We ran r²SCAN on an O vacancy with added H near the interface of amorphous Al2O3 on β-Ga2O3(-201) (1.1 Å into the β-Ga2O3 from interface 1) (remark: one site in one model; the passivant doesn't stay bonded at the defect; its depth differs with its charge; not checked against measurements) and found that its binding energy (positive if bound) relative to interstitial H 4.3 Å into the β-Ga2O3 (Fermi level at the VBM of β-Ga2O3) is 0.14 eV.